Simulation summary

Hf3TiC2N2 (P4mm) by MACE-MPA-0 (machine-learned potential) (remark: without LO-TO splitting) → highest zone-center phonon 585 cm-1
Bi3SbSe2Te4 (#160), +0.75% strain applied along the [1-100] axis by PET-OMat-S+D3(BJ) (machine-learned potential) (remark: without LO-TO splitting) → highest zone-center phonon 167 cm-1